{"formula": "Nb6CN2", "sg": "P312, #149", "xc": "GGA-PBEsol", "density of electronic states g(E) within roughly 0.4 eV on either side of the Fermi level [states/eV per atom]": 0.367}
{"formula": "MnZnTe2", "sg": "Pmmm, #47", "case": "(010) plane strained biaxially by +2.25%", "xc": "GGA-PBE", "density of electronic states g(E) within roughly 0.4 eV on either side of the Fermi level [states/eV per atom]": 0.286, "largest single-site spin moment (m_max) [μ_B]": 4.043}
{"formula": "Al2Nb3Ti3C4", "sg": "P3m1, #156", "case": "-1% [11-20] uniaxial strain", "xc": "GGA-PBE", "density of electronic states g(E) within roughly 0.4 eV on either side of the Fermi level [states/eV per atom]": 0.318}
{"formula": "NiCoO2", "sg": "P2/m, #10", "case": "(100) plane strained biaxially by +2.4%", "xc": "AM05", "remark": "doubtful", "density of electronic states g(E) within roughly 0.4 eV on either side of the Fermi level [states/eV per atom]": 1.084}
{"formula": "Nb4Ta3ZrN8", "sg": "P3m1, #156", "case": "(0001) plane strained biaxially by -0.5%", "xc": "LAK", "density of electronic states g(E) within roughly 0.4 eV on either side of the Fermi level [states/eV per atom]": 0.210}
{"formula": "WTaSe4", "sg": "P-3m1, #164", "case": "(0001) plane strained biaxially by +1%", "xc": "LDA", "density of electronic states g(E) within roughly 0.4 eV on either side of the Fermi level [states/eV per atom]": 0.364}
{"formula": "ordered ReS1.25Se0.75", "sg": "Pm, #6", "xc": "optB88-vdW", "density of electronic states g(E) within roughly 0.4 eV on either side of the Fermi level [states/eV per atom]": 0.339}
{"formula": "GaMo4Se8", "sg": "F-43m, #216", "case": "(110) plane strained biaxially by +1.2%", "xc": "GGA-PBEsol", "remark": "doubtful", "density of electronic states g(E) within roughly 0.4 eV on either side of the Fermi level [states/eV per atom]": 0.352, "DOS spin polarization near E_F [%]": -20.91}
{"formula": "Ni9PtFeMn", "sg": "P4mm, #99", "case": "+1.2% [110]/[001] shear strain", "xc": "GGA-PBE", "density of electronic states g(E) within roughly 0.4 eV on either side of the Fermi level [states/eV per atom]": 1.133, "DOS spin polarization near E_F [%]": -41.41, "largest single-site spin moment (m_max) [μ_B]": 3.371, "ΔE vs. the undeformed cell [meV per atom]": 0.649, "shear stress [GPa]": 1.497}
{"formula": "C36 Co2Nb", "sg": "P6_3/mmc, #194", "xc": "GGA-PBEsol", "density of electronic states g(E) within roughly 0.4 eV on either side of the Fermi level [states/eV per atom]": 1.488}
{"formula": "Cu2Co2PtIr", "sg": "P3m1, #156", "case": "+1% [0001] uniaxial strain", "xc": "GGA-PBEsol", "density of electronic states g(E) within roughly 0.4 eV on either side of the Fermi level [states/eV per atom]": 1.016, "DOS spin polarization near E_F [%]": -45.55, "largest single-site spin moment (m_max) [μ_B]": 1.746, "ΔE vs. the undeformed cell [meV per atom]": 1.199, "uniaxial stress (+ tensile, − compressive) [GPa]": 3.222}
{"formula": "LaMn2Li3", "sg": "P6/mmm", "case": "-2.4% uniaxial strain along [1-100]", "xc": "GGA-PBEsol", "density of electronic states g(E) within roughly 0.4 eV on either side of the Fermi level [states/eV per atom]": 0.788, "largest single-site spin moment (m_max) [μ_B]": 3.316, "ΔE vs. the undeformed cell [meV per atom]": 1.778, "uniaxial stress (+ tensile, − compressive) [GPa]": -1.249}